Simulation summary

crystal, space group, case, method, volume per atom [A^3/atom]
Zn3In2, R-3m, -, PBE, 21.6
In3Au5O4, C2/m, at p = 5 GPa, PBE, 16.5
ordered Mg0.75Zn0.25O, R-3m, +1% uniaxial deformation along [0001], PBE, 9.8
HfMoTe4, Pmn2_1, -, PBE+D3(BJ), 25.7